formula & system & method & remark & result \\
\hline
bare β-Si3N4(0001) & reaction Si2Cl6 → SiCl3* + SiCl3* (dissociative adsorption; SiCl3 = trichlorosilyl), 1.50 nm² surface cell & r2SCAN+rVV10 & this method missed its lab check on barriers & activation barrier (from the adsorbed state) 1.79 eV; transition-state energy (relative to the separated reactants) -1.83 eV \\
otherwise H-passivated 4H-SiC(0001) surface with bilayer-high steps & reaction SiH2(g) → SiH2* (addition to dangling bonds; the Si atom bridges the two sites) at an atom of a step's edge and a top atom bonded to it (bare C and bare Si), surface cell area 2.62 nm² & r2SCAN+rVV10 & this method missed its lab check on barriers; no saddle was found & activation barrier (from the start of the path) 0.00 eV \\